Pca2_1 Hf0.5Zr0.5O2(001) ferroelectric capacitor with Co-terminated CoSi2(001) electrodes under short-circuit boundary conditions, 8 cation planes thick, ordered alloy, fluorite-type CoSi2 strained to fit the film, abrupt single-domain model, polarization counted from cubic fluorite, polarized from bottom to top, with one O moved from the film's outermost layer into the electrode at the bottom interface, one per 53 Å², neutral cell, planes counted from the interface that the polarization points away from; r2SCAN+rVV10 (remark: not checked against measurements; the electrode is strained by up to 5.1%); energy shift of the bands in cation layer 1 upon defect formation (EF set to zero) -0.13 eV; energy shift of the bands in cation layer 2 upon defect formation (EF set to zero) -0.27 eV; energy shift of the bands in cation layer 3 upon defect formation (EF set to zero) -0.28 eV; energy shift of the bands in cation layer 4 upon defect formation (EF set to zero) -0.20 eV; energy shift of the bands in cation layer 5 upon defect formation (EF set to zero) -0.15 eV; energy shift of the bands in cation layer 6 upon defect formation (EF set to zero) -0.09 eV
adsorbed Co monomer on Ru(0001) stretched biaxially by 3%; RPBE (remark: the same calculation in r2SCAN+rVV10 missed its lab check on metal adatoms); adatom adsorption energy E_ads (gas-phase atom as zero, negative if bound) -3.684 eV
Mo(C5H7O2)3 adsorbed on the (110) facet of Mo, acac: acetylacetonate; r2SCAN+rVV10//rev-vdW-DF2 (remark: the same calculation in rev-vdW-DF2 missed its lab check on binding energies); harmonic free energy of adsorption at 10 Pa and 200 °C -5.51 eV; harmonic free energy of adsorption at 10 Pa and 300 °C -5.10 eV; harmonic free energy of adsorption at 10 Pa and 400 °C -4.68 eV
amorphous ternary oxide containing indium and gallium in a mole ratio of 1 to 1, Ga atom (bonded to 4 O; 3.35 Å from the defect) at interstitial H (charge -1; as a hydroxyl; nearest metals Ga at 2.5 Å, In at 2.6 Å, Ga at 2.8 Å, In at 3.2 Å and In at 3.3 Å); r2SCAN (remark: such values missed their lab check; a learned potential made the glass; metals trap two of the electrons, and in HSE06 such forms are almost never as stable as charge +1); C_Q (e²qQ/h) of ⁷¹Ga -23.6 MHz; asymmetry parameter η of the electric field gradient tensor 0.69
gaseous Rh(EtCp)2, name: bis(ethylcyclopentadienyl)rhodium; r2SCAN-D4//ωB97X-D3(BJ) (remark: not checked against measurements); vertical IE 4.66 eV; adiabatic ionization energy 4.49 eV
amorphous ternary oxide containing gallium and zinc in a mole ratio of 1 to 1, O atom (bonded to 1 Ga and 2 Zn; 3.48 Å from the defect) at an O vacancy holding one H (charge -1; as H on metal; the missing O was bonded to 2 Ga and 2 Zn; nearest metals Ga at 1.3 Å, Zn at 1.8 Å, Zn at 2.1 Å, Zn at 3.2 Å and Zn at 3.4 Å); LAK on r2SCAN geometries (remark: such values missed their lab check; a learned potential made the glass; metals trap two of the electrons, and in HSE06 such forms are almost never as stable as charge +1); NQCC C_Q for ¹⁷O 4.12 MHz
wurtzite GaN with Ca on 33.3% of the cation sites and Ta on 16.7% of the cation sites, stress-free, one quasi-random Ga24Ca16Ta8N48 cell; r2SCAN+rVV10; ECN of Ga 3.6; average bond length of Ga 1.952 Å; ECN of Ta 3.9; average bond length of Ta 1.956 Å; ECN of Ca 3.9; average bond length of Ca 2.299 Å
HN(CH3)2_ads on iridium (111); detailed balance with unit sticking on RPBE//rev-vdW-DF2 (remark: the same calculation in rev-vdW-DF2 missed its lab check on binding energies); log10 of the desorption rate constant in s⁻¹ at 200 °C 12.6; log10 of the desorption rate constant in s⁻¹ at 300 °C 13.4; log10 of the desorption rate constant in s⁻¹ at 400 °C 13.9
Na (single atom) / free-standing pristine 1L 1T-SnS2; r2SCAN+rVV10 (remark: not checked against measurements); ΔE‡ for passage through the sheet, relative to the landing site 4.02 eV
bimolecular gas-phase exchange In(CH3)3 + BCl3 → In(CH3)2Cl + BCl2CH3; transition-state theory with Eckart tunneling on PBE0-D3(BJ)//ωB97X-D3(BJ) (remark: not checked against measurements); log₁₀ of the rate coefficient in cm³ molecule⁻¹ s⁻¹ at 100 °C in the high-pressure limit -17.9; log₁₀ of the rate coefficient in cm³ molecule⁻¹ s⁻¹ at 200 °C in the high-pressure limit -17.3; log₁₀ of the rate coefficient in cm³ molecule⁻¹ s⁻¹ at 300 °C in the high-pressure limit -16.9; log₁₀ of the rate coefficient in cm³ molecule⁻¹ s⁻¹ at 400 °C in the high-pressure limit -16.5
gaseous TiBr3, 10 Pa in 100 Pa N2; unimolecular rate theory on ωB97M(2)//PBE0-D3(BJ) (remark: the same calculation in ωB97M-V missed its lab check on main-group rates); log10 of an upper bound on the total one-step unimolecular decomposition rate in s⁻¹ at 100 °C -36.4; log10 of an upper bound on the total one-step unimolecular decomposition rate in s⁻¹ at 200 °C -26.1; log10 of an upper bound on the total one-step unimolecular decomposition rate in s⁻¹ at 300 °C -19.4; log10 of an upper bound on the total one-step unimolecular decomposition rate in s⁻¹ at 400 °C -14.8
tetragonal rutile tin(IV) oxide, interstitial Mn atom; DD-RSH-CAM (remark: this charge state isn't settled); nearest-neighbour Mn–O distance, charge state +5 1.81 Å; nearest-neighbour Mn–O distance, charge state +4 1.82 Å; nearest-neighbour Mn–O distance, charge state +3 1.81 Å; nearest-neighbour Mn–O distance, charge state +2 1.96 Å
wurtzite zinc monoxide [P6_3mc, #186], K on the Zn site, spin-polarized, total moment 1 μB at charge state 0 and 0 μB at charge state -1; DD-r2SCAN + one-dimensional multiphonon theory with HSE06 coupling (remark: such values missed their lab check badly, and real capture can be far faster); direct NMP electron capture cross section, 300 K, charge state 0 2.2e-21 cm²
gas-phase atomization of CuO to Cu + O; r2SCAN-D4//ωB97X-D3(BJ) (remark: not checked against measurements); D_0 3.16 eV
amorphous ternary oxide containing gallium and zinc in a mole ratio of 2 to 1, Zn atom (neighbours O at 1.99, 2.02, 2.03, 2.16 and 2.16 Å; nearest metal Ga at 3.02 Å), pristine, quenched model 1; HSE06 ΔSCF on r2SCAN geometries (remark: not checked against measurements; a learned potential made the glass); Zn 2p BE shift vs. mean Zn BE of the defect-free film -0.07 eV
low-density amorphous InGaZnO4 (mass density 4.75 g/cm³) containing an O_i defect, at a site where it rests at charge 0 as a peroxide ion, with O bonded to Zn at 1.96 Å, Ga at 2.13 Å, and O bonded to Zn at 2.02 Å, In at 2.16 Å, Fermi level at the conduction band minimum, against ½O2; DD-PBE0 (remark: a learned potential made the glass; not checked against measurements, and a related check on crystals missed; one site in one model); energy of formation for charge state 0 0.88 eV; energy of formation for charge state -2 -2.22 eV
amorphous SiO2 sandwiched between TaN(001) electrodes with 4.0 additional O atoms/nm², O atom (bonded to 2 Si at 1.59 to 1.61 Å with an angle of 144°; 4.7 Å into the amorphous SiO2 from the electrode's outer plane) in a stack; PBEsol ΔSCF on r2SCAN geometries (remark: atoms' shifts narrowly missed their lab check; one small model of the interface; the oxide's binding energies are probably too high); O 1s XPS peak position in binding energy (EF = 0, calibrated to one measured peak) 532.41 eV
loss of one Br atom from adsorbed CH3Br to the surface, forming CH3* and Br*, on Si-terminated MoSi2(112) in the tetragonal phase; RPBE//rev-vdW-DF2; transition-state energy relative to the adsorbed reactant 0.64 eV; transition-state energy referenced to the vapour-phase reactant 0.68 eV
α-cristobalite SiO2(101) with 4.9 single silanols per nm², N atom (in C6H20HfLaN3O2; bonded to 2 C and Hf; one of 2 alike) of the adsorbed product of the step La-O-H* + Hf(NMe2)4 → La-O-Hf(NMe2)3* + HNMe2 (earlier: LaCp3 binds at O-H and loses Cp as CpH, then H2O replaces the grafted group's Cp with OH, releasing CpH (twice)), coverage 0.61 per nm²; HSE06 ΔSCF on r2SCAN+rVV10 geometries (remark: its lab check passed, but had no case like this; the product may have lower forms; less sure, as electrons probably drifted into a level that the hole pulls down); BE(N 1s) relative to E_vac of the surface prior to adsorption (single-line experimental calibration) 403.25 eV
gas-phase reaction Sb(OiPr)3 → SbH(OiPr)2 + Me2CO; CCSD(T)//PBE0-D3(BJ) (remark: not checked against measurements); ΔH‡ (298 K), one step 173.4 kJ/mol
gas-phase dissociative ionization e⁻ + SiCpCl3 → SiCpCl2 + Cl⁺ + 2 e⁻; B2GP-PLYP-D3(BJ)//ωB97X-D3(BJ) (remark: not checked against measurements); Eth (thermochemical, 0 K) 17.59 eV
phosphosilicate glass (PSG) with P:Si = 1:8 (Si32P4O74 model), one He atom, static geometry at the minimum-energy site of one simulation cell, centre 2.95 Å from the closest atom of the guest-free glass, closest contact He···O = 2.96 Å; r2SCAN+rVV10 (remark: the glass is a bond-switching model); He Bader charge -0.01 e; maximum atomic displacement of the glass 0.01 Å; strain energy of the glass network 0.00 eV
Ti substituting for Al at the (101)[010] symmetric tilt grain boundary in θ-CuAl2, substituting on the most open Al site, one solute atom per 0.92 nm²; r2SCAN (remark: not checked against measurements; a lower structure of the clean boundary exists); energy change on moving the solute from a substitutional site in bulk CuAl2 to the segregation site 0.10 eV
Si-centred dangling bond with O₂Si back-bonds near the interface of SiO2 on Si(001), model #2, 0.9 Å into the amorphous SiO2 from interface 1, total charge 0, reaction: Si• + H2 → Si-H + H; RPBE + transition-state theory with a kT/h prefactor (remark: one path at one site in one model; the same calculation in HSE06 missed its lab check); log10(kf/s⁻¹) with zero-point energy correction at 125 °C 0.7; log10(kf/s⁻¹) with zero-point energy correction at 400 °C 5.9